* rutile cell of 12 TiO2 formula units with 1 Ti replaced with Ca and 1 O atom removed, Pm-symmetry configuration, lowest in energy of those found, stress σ = 0: r2SCAN+rVV10 (remark: not checked against measurements; the rutile cell is partly reconstructed; the rutile cell can't hold a distortion that may lower it) mean bond length of Ti 1.937 Å, shortest bond of Ti 1.727 Å, effective coordination number of Ti 5.5, largest displacement of Ti from its ideal site 0.47 Å, mean bond length of Ca 2.227 Å, shortest bond of Ca 2.133 Å
* (Ga, Ta) co-doped rutile TiO2 with 3 Ga and 3 Ta on Ti sites in 8 formula units, Imm2, one SQS realization at zero stress, a ≤ b in the ideal rutile setting: DFT (PBEsol) (remark: not checked against measurements; the cell is polar, so this may be a frozen ferroelectric's response; its symmetry isn't settled; undoped rutile TiO2 comes out much too soft; includes local shifts around the defects) ionic polarization from formal charges 4.7 μC/cm²